{"formula": "Mg3CuGa2", "sg": "Ibam", "xc": "r²SCAN", "position of the reflectivity dip [nm]": 720, "minimum reflectance of the dip [%]": 64}
{"formula": "BaAuSe2", "sg": "P4mm", "xc": "r²SCAN+rVV10", "Ba 5d contribution to N(E_F) in states per eV per Ba atom": 0.023, "Au 5d contribution to N(E_F) in states per eV per Au atom": 0.12, "Se 4p contribution to N(E_F) in states per eV per Se atom": 0.25}